Computed values

Task: estimate the r²SCAN result for TiNbCN [R3m].
Answer: theoretical density 6.626 g/cm³, nearest-neighbor distance averaged over all atoms 2.161 Å, a-axis lattice constant 3.081 Å, c lattice constant 15.25 Å and mean distance d_avg of the 6 nearest atoms from the Nb site 2.212 Å

Q: What does GGA-PBEsol give for VW2MoSi8 [Cmmm]?
A: The theoretical density is 7.770 g/cm³, the nearest-neighbor distance averaged over all atoms is 2.576 Å, the a-axis lattice constant is 4.501 Å, the b-axis length is 7.810 Å, the c lattice constant is 8.990 Å and the mean distance d_avg of the 10 nearest atoms from the V site is 2.583 Å.

Task: estimate the GGA-PBEsol result for AgIn [Cmmm].
Answer: theoretical density 9.227 g/cm³, nearest-neighbor distance averaged over all atoms 2.836 Å, a-axis lattice constant 3.090 Å, b-axis length 5.453 Å, c lattice constant 4.756 Å and mean distance d_avg of the 10 nearest atoms from the In site 3.006 Å

Q: What does GGA-PBEsol give for CuAlBi2P2 [C2]?
A: The theoretical density is 7.199 g/cm³, the nearest-neighbor distance averaged over all atoms is 2.426 Å, the a-axis lattice constant is 10.94 Å, the b-axis length is 4.353 Å, the c lattice constant is 7.019 Å and the angle between the a and c axes of the conventional cell is 128.1 degrees.